amorphous InGaZnO4 surface with 6.9 OH groups per nm², band of the umbrella of SiH3 bonded to O (mixed with the antisymmetric deformation of SiH3 bonded to O; one mode per cell) at the reacting site before the step O-SiH3* + H2O → O-SiH2(OH)* + H2 (earlier: SiH3(NiPr2) binds at O-H and loses NiPr2 as HNiPr2), supercell cross-section 1.2 nm² / r²SCAN+rVV10 (remark: one small patch, and a learned potential made the glass) / relative contribution of the named vibration to the band: 55 %
interstitial H near the interface of Al2O3 on In0.5Ga0.5As(110), 0.3 Å into the amorphous Al2O3 from interface 2, the lower (110) face of In0.5Ga0.5As against Al2O3, bonded to 1 As at charge +1, bonded to 1 Al + 1 Ga at charge -1, Fermi level at the VBM of In0.5Ga0.5As, against H2 molecules / HISS (remark: one site in one model; not checked against measurements) / formation energy for a defect charge of +1: -0.68 eV